* Cd4Se3Te, sheet: hybrid DFT (HSE06) calculated direct gap E_g,dir 0.514 eV
* ordered ZnSe0.25Te0.5S0.25 [Cm]: optB88-vdW calculated direct gap E_g,dir 0.983 eV
* ordered Cs2Rb2Zn0.5Hg0.5Bi2 [C2/m]: hybrid DFT (HSE06) calculated direct gap E_g,dir 0.849 eV
* C5H4N2O3Se2 [P-1], at 6 GPa: HSE06+D3 calculated direct gap E_g,dir 2.905 eV
* ordered Sn0.5Ge0.5SSe [Cm], biaxially strained by -1% in the (100) plane: r2SCAN+D3(BJ) calculated direct gap E_g,dir 0.701 eV
* RhSb2 [P21/c]: DFT (r2SCAN) (remark: doubtful: the gap is so narrow that the bands may be crossed or inverted) calculated direct gap E_g,dir 0.190 eV
* TlOBr [Pmmn]: PBEsol+D3(BJ) calculated direct gap E_g,dir 0.814 eV
* Be1 Mg3 S4 [I-42m]: hybrid DFT (HSE06) calculated direct gap E_g,dir 4.536 eV, directionally averaged hole effective mass (harmonic mean) 0.634 m₀